Compound & Symmetry & Functional & Formation enthalpy [eV per atom] \\
\hline
Bi2 In1 O7 Os1 & #38 & r2SCAN & -1.34 \\
N27 Sc10 Ti13 & #12 & r2SCAN & -1.81 \\
Cu2TiO4 & P2/m & r2SCAN & -1.78 \\
Ni1 Sb5 V3 & #51 & r2SCAN+rVV10 & -0.15 \\